Within VASP (PBEsol with hybrid band edges), CuInSe<sub>2</sub> with a CuGaSe<sub>2</sub> content of 30% and zinc doping of 10^18 cm⁻³, for a growth temperature of 900 °C, an anion share of 1 and a copper share of 1 (remark: a lower limit) is found to have a log10 of the solid solubility limit in atoms/cm³ of 21.50.
Within VASP (PBEsol), Zn-doped CuInSe<sub>2</sub> (10^18 cm⁻³) grown at 950 °C with an anion share of 0.8 and a Cu share of 0.8 (remark: a lower limit) is found to have a log10 of the solid solubility limit in atoms/cm³ of 21.50.
Within VASP (PBEsol with hybrid band edges), BP incorporating 40% BAs and 10^17.65 magnesium atoms per cm³, grown at 900 °C with anion share 0 under a hydrogen pressure of 10^−3 bar and subsequently heat-treated at 575 °C (remark: an upper limit) is found to have a log10 of the solid solubility limit in atoms/cm³ of 10.00.
Within our DFT code (r²SCAN), Ge with 10% Si, doped with 10^20.6 cm⁻³ Ga, grown at 900 °C is found to have a log10 of the solid solubility limit in atoms/cm³ of 20.92.